Simulation summary

We ran r2SCAN+U on CuNbO3F in P-1, no. 2 and found that its density is 5.35 g/cm³ and its energy above competing phases is 40 meV/atom. We ran r2SCAN+rVV10 on RbSc3Te4 in P6_3/mmc, no. 194 and found that its density is 5.19 g/cm³, its energy above competing phases is 37 meV/atom, its cohesive energy is 4.29 eV/atom and its states at Fermi level is 0.54 per eV per atom. We ran r²SCAN on Y11Mg9Ni4 in Cmmm, no. 65 and found that its density is 4.04 g/cm³, its energy above competing phases is 5 meV/atom, its cohesive energy is 3.51 eV/atom and its states at Fermi level is 0.92 per eV per atom. When dicesium pentasulfide (Cs2S5) in P2_12_12_1, no. 19 is calculated with r2SCAN+rVV10, the density is 3.24 g/cm³, the energy above competing phases is -13 meV/atom and the cohesive energy is 3.20 eV/atom. When Cs2S5 (P212121) is measured, the density is 3.19 g/cm³. When CuV4O11 in Cm, no. 8 is calculated with r2SCAN+U, the density is 3.99 g/cm³ and the energy above competing phases is 34 meV/atom. We ran r2SCAN+rVV10 on Mg2CdO3 in I4/mmm, no. 139 and found that its density is 5.37 g/cm³, its energy above competing phases is 122 meV/atom and its cohesive energy is 4.58 eV/atom. We ran r2SCAN+rVV10 on Ba2GeP2 in P2_1/c, no. 14 and found that its density is 4.62 g/cm³, its energy above competing phases is -32 meV/atom and its cohesive energy is 4.19 eV/atom. When brannerite-type copper(II) metavanadate in C2/m, no. 12 is calculated with r²SCAN, the density is 4.38 g/cm³, the energy above competing phases is 8 meV/atom and the cohesive energy is 5.48 eV/atom. When RaSrTi2O6 in I4mm, no. 107 is calculated with r²SCAN, the density is 6.51 g/cm³, the energy above competing phases is 28 meV/atom and the cohesive energy is 6.31 eV/atom. When TiMoB in Cmcm, no. 63 is calculated with r²SCAN, the density is 7.04 g/cm³, the energy above competing phases is 3 meV/atom, the cohesive energy is 6.12 eV/atom and the states at Fermi level is 0.47 per eV per atom. When K2Sn2S3 in I2_13, no. 199 is calculated with r2SCAN+rVV10, the density is 3.13 g/cm³, the energy above competing phases is 46 meV/atom and the cohesive energy is 3.49 eV/atom. We ran r²SCAN on alpha-BaCaAlF7 and found that its density is 4.16 g/cm³, its energy above competing phases is -5 meV/atom and its cohesive energy is 5.51 eV/atom. We ran r²SCAN on Zn3TeO6 in C2/c and found that its density is 6.15 g/cm³, its energy above competing phases is 6 meV/atom and its cohesive energy is 3.84 eV/atom. When Hf2Mn3Ni in P6_3/mmc, no. 194 is calculated with r²SCAN, the density is 10.33 g/cm³, the energy above competing phases is 23 meV/atom, the cohesive energy is 4.76 eV/atom and the states at Fermi level is 0.79 per eV per atom. We ran r2SCAN+rVV10 on CuBeGaSe3 in I-42d, no. 122 and found that its density is 5.26 g/cm³, its energy above competing phases is 24 meV/atom and its cohesive energy is 3.86 eV/atom. We ran PBEsol on YScZn in P4/nmm and found that its density is 4.91 g/cm³, its energy above competing phases is 42 meV/atom and its states at Fermi level is 1.14 per eV per atom. When Hf2Ti2C3 in C2/m is calculated with r²SCAN, the density is 8.91 g/cm³, the energy above competing phases is 13 meV/atom, the cohesive energy is 7.38 eV/atom and the states at Fermi level is 0.34 per eV per atom. We ran r²SCAN on Sc12MgCo5 in Immm and found that its density is 4.01 g/cm³, its energy above competing phases is 48 meV/atom, its cohesive energy is 4.23 eV/atom and its states at Fermi level is 0.82 per eV per atom. We ran r²SCAN on Ca3Rh4Ge4 in I-43m, no. 217 and found that its density is 6.31 g/cm³, its energy above competing phases is 20 meV/atom, its cohesive energy is 4.78 eV/atom and its states at Fermi level is 0.38 per eV per atom. We ran r²SCAN on AgRuO4 in I4_1/a, no. 88 and found that its density is 5.85 g/cm³, its energy above competing phases is 15 meV/atom, its cohesive energy is 4.08 eV/atom and its states at Fermi level is 0.41 per eV per atom. When Sc2Rh5P2 in P4/mmm is calculated with r2SCAN+rVV10, the density is 8.34 g/cm³, the energy above competing phases is 17 meV/atom, the cohesive energy is 5.99 eV/atom and the states at Fermi level is 0.39 per eV per atom. We ran r²SCAN on Sr6CdHf(BO3)6 in R-3, no. 148 and found that its density is 4.83 g/cm³, its energy above competing phases is -2 meV/atom and its cohesive energy is 6.33 eV/atom. When Ho2Sn2O7 in Fd-3m is calculated with r2SCANh, the density is 8.19 g/cm³ and the energy above competing phases is -60 meV/atom. We ran r²SCAN on EuB2S4 in P21/c and found that its density is 3.87 g/cm³, its energy above competing phases is -6 meV/atom and its cohesive energy is 4.83 eV/atom. When Cs2Ag2HfS4 in C222 is calculated with r2SCAN+rVV10, the density is 5.11 g/cm³, the energy above competing phases is 0 meV/atom and the cohesive energy is 4.22 eV/atom. We ran r²SCAN on CaSc2Te4 in C2/m, no. 12 and found that its density is 4.75 g/cm³, its energy above competing phases is 4 meV/atom and its cohesive energy is 4.32 eV/atom. We ran r²SCAN on Ba3Ag3Cd8 in Immm and found that its density is 7.18 g/cm³, its energy above competing phases is 21 meV/atom, its cohesive energy is 1.94 eV/atom and its states at Fermi level is 0.53 per eV per atom. When NbMo7 in Fm-3m, no. 225 is calculated with r²SCAN, the density is 9.82 g/cm³, the energy above competing phases is 536 meV/atom, the cohesive energy is 5.24 eV/atom and the states at Fermi level is 1.34 per eV per atom. When Sr3Ge2Sb4 in P2_1/c, no. 14 is calculated with r2SCAN+rVV10, the density is 5.04 g/cm³, the energy above competing phases is 29 meV/atom and the cohesive energy is 3.56 eV/atom. We ran r2SCAN+rVV10 on ordered PrTe0.5S0.5 in R3m, no. 160 and found that its density is 6.49 g/cm³, its energy above competing phases is -8 meV/atom and its states at Fermi level is 0.09 per eV per atom. We ran r2SCAN+rVV10 on Na2Al2(PO4)2(SO4) in Cc, no. 9 and found that its density is 3.00 g/cm³, its energy above competing phases is 24 meV/atom and its cohesive energy is 5.39 eV/atom. When Sr12Co10O27 in P1, no. 1 is calculated with r2SCAN+U, the density is 5.13 g/cm³, the energy above competing phases is 42 meV/atom and the states at Fermi level is 0.13 per eV per atom.